InAsS3 (Pnma), at 300 K / r²SCAN+rVV10 / lattice component of thermal conductivity (κl) 1.6 W/m-K / κL (isotopically pure) 1.6 W/m-K / lattice thermal conductivity at a crystallite size of 100 nm 1.3 W/m-K / lattice thermal diffusivity αL 0.98 mm²/s / CV 1.65 MJ/(m³ K) / anharmonic linewidth/frequency (heat-capacity-weighted, %) 4.9